a collision-limit estimate on ωB97M(2)//PBE0-D3(BJ) gives the gas-phase reaction Ti(C5Me5)(NH2)3 → Ti(C5Me5)(NH2)2 + NH2 (remark: not checked against measurements) a log10 of an upper bound on the high-pressure rate constant in s⁻¹ (200 °C) of -18.0, a log10 of an upper bound on the high-pressure rate constant in s⁻¹ (300 °C) of -11.7 and a log10 of an upper bound on the high-pressure rate constant in s⁻¹ (400 °C) of -7.2.